DFT results

1. MoCo3 (I4/mmm): PBEsol+SOC DOS within ~0.2 eV of EF 1.019 states/eV per atom, highest spin moment of any atom 0.912 Bohr magnetons, maximum absolute site-resolved orbital moment m_orb 0.047 Bohr magnetons